Computed values

Q: What does GGA-PBEsol give for the (111) surface plane of vacancy-ordered double perovskite rubidium hexabromostannate (18.4 Å thick film)?
A: The surface energy is 0.06 J/m².

Q: What does GGA-PBE give for the point defect As$_{\mathrm{Ge}}$ (site 2 of 6) in ordered Sn$_{0.25}$Si$_{0.25}$Ge$_{0.5}$ (Pm, no. 6) (8.33% As doping)?
A: The density of states within about 0.4 eV of the Fermi level is 0.145 states/eV per atom.

Q: What does RPBE give for Be3ZnSTe3 (R3m)?
A: The volume is 22.9 Å³ per atom.

Q: What does CHGNet 0.3.0+D3(BJ) (machine-learned potential) give for ordered W$_{0.5}$Mo$_{0.5}$O$_{2}$ (Cm, no. 8)?
A: The shear modulus (Hill average) is 12.84 GPa, the Young's modulus (Hill average) is 35.86 GPa and the Poisson's ratio (Hill average) is 0.397.

Task: estimate the GGA-PBEsol result for the (110) surface plane of ordered Hf$_{0.5}$Ti$_{0.5}$O$_{2}$ (I4$_{1}$/amd, no. 141) (9.5 Å thick film).
Answer: mean distance to the nearest neighbour 1.857 Å, distance between the film's outermost nuclei 9.109 Å and shortest distance between two atoms 1.783 Å

Task: estimate the GGA-PBEsol result for the neutral point defect V$_{\mathrm{Nb}}$ in yttrium niobate (P2$_{1}$, no. 4) (24-atom simulation cell).
Answer: mean outward shift of the defect site's first shell of neighbours 0.412 Å and largest shift of a host atom 1.464 Å

Task: estimate the r²SCAN result for a freestanding sheet of BiSbTe$_{3}$.
Answer: ionization potential 5.40 eV

Q: What does EAM (force field) give for CoAl2 (P-3m1) (remark: doubtful: it relaxed to a cell whose proportions differ from the given one's by over 8%)?
A: The volume is 14.6 Å³ per atom.

Task: estimate the WC result for In3AsSb2 (P-3m1).
Answer: density of states within about 0.4 eV of the Fermi level 0.482 states/eV per atom

Q: What does r2SCAN+SOC give for In2GaAl2P5 (R3m)?
A: The hole mass (harmonic mean over directions) is 0.292 m_e.

Q: What does r2SCAN+D3(BJ) give for ordered In$_{1.5}$Al$_{0.5}$O$_{3}$ (R3, no. 146)?
A: The calculated widest gap near the Fermi level is 2.409 eV and the calculated gap between filled and empty levels is 2.409 eV.

Task: estimate the MACE-MPA-0 (machine-learned potential) result for the point defect Nb$_{\mathrm{Ta}}$ (site 1 of 4) in TaSiC$_{2}$ (P3m1, no. 156) (site fraction 1/12).
Answer: substitution energy 0.06 eV

Task: estimate the GGA-PBE result for ScIn3AlGaN6 (Cm).
Answer: volume 14.3 Å³ per atom

Task: estimate the GGA-PBEsol result for the neutral point defect V$_{\mathrm{Si}}$ (site 2 of 2) in cobalt nickel silicide CoNiSi$_{2}$ (Pmn2$_{1}$, no. 31) (32-atom supercell, -1.5% in-plane biaxial strain, (100)-oriented in the ordered crystal's frame, pure-element reservoirs).
Answer: defect formation energy 3.58 eV

Q: What does GGA-PBEsol give for a (111) slab of intermetallic NiAg$_{3}$ (about 9 Å thick, with copper in place of the outermost silver)?
A: The calculated band gap is 0.00 eV.

Task: estimate the GGA-PBE result for the (001) surface plane of reidite (zirconium silicate) (7.8 Å thick film) (remark: doubtful: it includes the strain energy of another functional's geometry).
Answer: surface energy 0.84 J/m²